Simulation summary

Task: estimate the r2SCAN meta-GGA result for Ru5Cr8 [R-3m].
Answer: density of states within about 0.4 eV of the Fermi energy 0.959 states/eV per atom

Q: What does BEEF-vdW give for BaMgAgGe2 [I-4m2]?
A: The density of states within about 0.4 eV of the Fermi energy is 0.293 states/eV per atom.

Task: estimate the r2SCAN meta-GGA result for AgFr2F6 [Fm-3m] (remark: doubtful: the average over energy may be far from the value at the Fermi level itself, and can even change the other way).
Answer: density of states within about 0.4 eV of the Fermi energy 0.613 states/eV per atom

Q: What does rMS-RPBEl give for Cd substituting for In in Mg6LaIn2 [P4/mmm] (1 in 8)?
A: The density of states within about 0.4 eV of the Fermi energy is 0.412 states/eV per atom.

Q: What does WC give for neutral C_i in Mo5W3 [Im-3m] (32-atom cell)?
A: The density of states within about 0.4 eV of the Fermi energy is 0.624 states/eV per atom.

Task: estimate the SCAN+rVV10 result for O_N in Al2NP [P-4m2] (1 in 8).
Answer: density of states within about 0.4 eV of the Fermi energy 0.059 states/eV per atom

Q: What does r²SCAN-L give for Y4NiPd2PtAs4 [Pm]?
A: The density of states within about 0.4 eV of the Fermi energy is 0.356 states/eV per atom.

Q: What does GGA-PBEsol give for Ge_Mo in A15 SnMo3 [Pm-3n] (1 in 24)?
A: The density of states within about 0.4 eV of the Fermi energy is 0.594 states/eV per atom.

Task: estimate the GGA-PBEsol result for neutral C_i in Cr2Mo [P6_3/mmc] (36-atom cell).
Answer: density of states within about 0.4 eV of the Fermi energy 1.196 states/eV per atom

Task: estimate the r2SCAN meta-GGA result for Nb_W in FeCrW [Imma] (1 in 12).
Answer: density of states within about 0.4 eV of the Fermi energy 1.098 states/eV per atom

Q: What does r²SCAN+rVV10 give for Pb2In2KCs [P4mm] (remark: doubtful)?
A: The density of states within about 0.4 eV of the Fermi energy is 0.181 states/eV per atom.

Q: What does r2SCAN meta-GGA give for Ga_Si (site 6 of 6) in Si3C4 [Imm2] (16.7% Ga)?
A: The density of states within about 0.4 eV of the Fermi energy is 0.115 states/eV per atom.

Task: estimate the GGA-PBEsol result for Sn substituting for V in TiV2Pt9 [P4/mmm] (1 in 8).
Answer: density of states within about 0.4 eV of the Fermi energy 0.847 states/eV per atom, spin polarization near the Fermi level 54.62 %, net spin magnetisation per cell 9.415 μB and largest local spin magnetic moment μ_spin 1.584 μB

Task: estimate the HSE06 hybrid DFT result for neutral Ta_Nb (6-fold site) in NbTaN2 [P321] (36-atom cell).
Answer: density of states within about 0.4 eV of the Fermi energy 0.085 states/eV per atom

Q: What does r2SCAN meta-GGA give for neutral V_Sn in Sn2Al3RuY3 [P31m] (27-atom cell)?
A: The density of states within about 0.4 eV of the Fermi energy is 0.369 states/eV per atom.

Q: What does r²SCAN+D3(BJ)-ATM give for a neutral Ga vacancy (site 1 of 2) in SrPd2Ga [R-3m] (48-atom cell)?
A: The density of states within about 0.4 eV of the Fermi energy is 0.385 states/eV per atom.

Task: estimate the HSEsol result for Ga_Ge in NiRuGe4 [I4/mcm] (3.12% Ga).
Answer: density of states within about 0.4 eV of the Fermi energy 0.316 states/eV per atom

Q: What does r²SCAN+D3(BJ)-ATM give for P_C in cubic Ti2C (12.5% P)?
A: The density of states within about 0.4 eV of the Fermi energy is 0.577 states/eV per atom.

Task: estimate the GGA-PBEsol result for Au substituting for Ir in MgIrZn [Imma] (25% Au).
Answer: density of states within about 0.4 eV of the Fermi energy 0.431 states/eV per atom

Q: What does r2SCAN meta-GGA give for Cl_S in Sc5Sb3S [P-31m] (1 in 6)?
A: The density of states within about 0.4 eV of the Fermi energy is 0.677 states/eV per atom.

Task: estimate the HSE06 hybrid DFT result for neutral Ir_Pd (4-fold site) in Ga4Pd3IrCa2 [P-4m2] (30-atom cell).
Answer: density of states within about 0.4 eV of the Fermi energy 0.319 states/eV per atom

Q: What does DFT-LDA give for Hf_Y in Au2RhY [P4/mmm] (1 in 8)?
A: The density of states within about 0.4 eV of the Fermi energy is 0.242 states/eV per atom.

Task: estimate the GGA-PBEsol result for TiW2Si2C5 [P3m1].
Answer: density of states within about 0.4 eV of the Fermi energy 0.434 states/eV per atom

Task: estimate the MS-B86bl result for neutral Bi_i in Bi2Sn2Ca [Cmcm] (30-atom cell).
Answer: density of states within about 0.4 eV of the Fermi energy 0.489 states/eV per atom

Q: What does HISS give for TiWC2 [P31m]?
A: The density of states within about 0.4 eV of the Fermi energy is 0.274 states/eV per atom.

Q: What does AM05 give for Ta2Zr4C5 [C2/m]?
A: The density of states within about 0.4 eV of the Fermi energy is 0.290 states/eV per atom.

Task: estimate the DFT-LDA result for Mn3CrHf2 [R-3m].
Answer: density of states within about 0.4 eV of the Fermi energy 1.182 states/eV per atom, spin polarization near the Fermi level 11.43 % and largest local spin magnetic moment μ_spin 0.558 μB

Task: estimate the r²SCAN+D3(BJ) result for P_S (site 1 of 8) in MoW2TaS8 [Cm] (1 in 32).
Answer: density of states within about 0.4 eV of the Fermi energy 0.303 states/eV per atom

Q: What does BEEF-vdW give for Bi_Sn (next to 3 Ag and 6 Lu) in SnAgLu [P31m] (1 in 9)?
A: The density of states within about 0.4 eV of the Fermi energy is 0.287 states/eV per atom.

Q: What does r2SCAN meta-GGA give for Hg_In (site 3 of 4) in In5Pt [C2/m] (1 in 20)?
A: The density of states within about 0.4 eV of the Fermi energy is 0.255 states/eV per atom.

Q: What does GGA-PBEsol give for vanadium on the Cr site in CrNaF6 [R-3] (1 in 4)?
A: The density of states within about 0.4 eV of the Fermi energy is 0.393 states/eV per atom, the spin polarization near the Fermi level is 99.48 %, the net spin magnetisation per cell is 3 μB and the largest local spin magnetic moment μ_spin is 0.867 μB.

Task: estimate the r2SCAN meta-GGA result for neutral V_In (next to 2 In and 10 Sn) in Sn5In3 [Pmmm] (32-atom cell).
Answer: density of states within about 0.4 eV of the Fermi energy 0.495 states/eV per atom